We ran r2SCAN on Pd$_{6}$Ag$_{3}$Te [C2/m] and found that its calculated density is 11.16 g/cc, its energy relative to competing phases is 13 meV per atom, its cohesive energy of the solid is 3.69 eV atom⁻¹ and its N(E$_{F}$) is 0.40 per eV per atom.

When CuIn$_{3}$Sb$_{2}$Te$_{2}$ [P$\bar{4}$m2] is calculated with r2SCAN, the calculated density is 5.74 g/cc, the energy relative to competing phases is 11 meV per atom and the cohesive energy of the solid is 2.89 eV atom⁻¹.

We ran r2SCAN on Ga2SiO5 [I41/amd] and found that its calculated density is 4.76 g/cc, its energy relative to competing phases is 37 meV per atom and its cohesive energy of the solid is 5.43 eV atom⁻¹.

We ran r2SCAN+rVV10 on trigonal Y$_{2}$O$_{2}$S and found that its calculated density is 4.93 g/cc, its energy relative to competing phases is -111 meV per atom and its cohesive energy of the solid is 7.06 eV atom⁻¹. As measured, Y2O2S (P-3m1) has a density of 4.86 g/cm³ (trigonal, 293 K).

We ran r2SCAN on Y$_{3}$IrAl$_{3}$Ge$_{2}$ [P$\bar{6}$2m] and found that its calculated density is 6.42 g/cc, its energy relative to competing phases is -16 meV per atom, its cohesive energy of the solid is 5.21 eV atom⁻¹ and its N(E$_{F}$) is 0.24 per eV per atom.

We ran r2SCAN+rVV10 on PrLuO$_{3}$ perovskite and found that its calculated density is 8.46 g/cc and its energy relative to competing phases is -15 meV per atom.

We ran r2SCAN on Li$_{3}$Cu$_{2}$Al$_{3}$ [R3m] and found that its calculated density is 3.57 g/cc, its energy relative to competing phases is 11 meV per atom, its cohesive energy of the solid is 3.15 eV atom⁻¹ and its N(E$_{F}$) is 0.21 per eV per atom.

When MnTi$_{2}$F$_{9}$ [P$\bar{3}$m1] is calculated with r2SCAN+U, the calculated density is 2.87 g/cc, the energy relative to competing phases is 30 meV per atom and the N(E$_{F}$) is 0.16 per eV per atom.